Simulation summary

Compound & System & Method & Remark & Result \\
\hline
As in place of one N atom 4.8 Å below the N-terminated ε-TaN(10-11) surface & - & BEEF-vdW on rescaled rev-vdW-DF2 geometries & the same calculation in rev-vdW-DF2 missed its lab check on pure metals & substitution energy (As taken from gaseous AsH3 minus 3/2 H2, N returned to gaseous NH3 minus 3/2 H2) 4.47 eV \\
W in place of one Si atom 2.7 Å below the Si-terminated hexagonal MoSi2(10-11) surface & - & RPBE on rescaled rev-vdW-DF2 geometries & the same calculation in rev-vdW-DF2 missed its lab check on pure metals & substitution energy E$_{sub}$ (W on the Si site, elemental solid reference states) 1.95 eV; solute segregation energy (zero at the corresponding site 4.5 Å deep, negative where this site is more stable) -0.49 eV \\
Cl in place of one Si atom in the top plane of the Ru/Si-terminated CsCl-type RuSi(110) surface & Cl relaxes off the site & RPBE on rescaled rev-vdW-DF2 geometries & the same calculation in rev-vdW-DF2 missed its lab check on pure metals & reaction energy for substituting Cl for Si, consuming HCl(g) and yielding ½ H$_2$(g) and Si(s) 0.94 eV; solute segregation energy (zero at the corresponding site 4.2 Å deep, negative where this site is more stable) -4.48 eV \\
one Br atom filling a single Si vacancy in the top atomic layer of the Si-terminated (011) facet of IrSi & axes b < a < c, Br relaxes off the site & RPBE on rescaled rev-vdW-DF2 geometries & the same calculation in rev-vdW-DF2 missed its lab check on pure metals & reaction energy for substituting Br for Si, consuming HBr(g) and yielding ½ H$_2$(g) and Si(s) 1.34 eV \\
substitutional Mo impurity at a lattice site 2.2 Å beneath the (110) surface of Ta & - & r2SCAN+rVV10 on rescaled rev-vdW-DF2 geometries & the same calculation in rev-vdW-DF2 missed its lab check on pure metals & substitution energy E$_{sub}$ (Mo on the Ta site, elemental solid reference states) -0.34 eV; solute segregation energy (zero at the corresponding site 4.6 Å deep, negative where this site is more stable) 0.06 eV \\
substitutional B at the Si site 3.8 Å below the Co/Si-terminated CoSi$_2$(110) surface & - & RPBE on rescaled rev-vdW-DF2 geometries & the same calculation in rev-vdW-DF2 missed its lab check on pure metals & substitutional impurity formation energy (μ_B set by gaseous BH$_3$ minus 3/2 H$_2$, μ_Si by bulk solid Si) 0.52 eV \\
substitutional Sb impurity at a lattice site 4.2 Å beneath the (0001) surface of Ru & - & BEEF-vdW on rescaled rev-vdW-DF2 geometries & the same calculation in rev-vdW-DF2 missed its lab check on pure metals & substitutional impurity formation energy (μ_Sb set by gaseous SbH$_3$ minus 3/2 H$_2$, μ_Ru by bulk solid Ru) -0.51 eV \\
Ge in place of one Ti atom 4.7 Å below the Si-terminated C54-TiSi2(111) surface & axes a < b < c & RPBE on rescaled rev-vdW-DF2 geometries & the same calculation in rev-vdW-DF2 missed its lab check on pure metals; the clean surface is partly reconstructed & substitution energy E$_{sub}$ (Ge on the Ti site, elemental solid reference states) 4.20 eV \\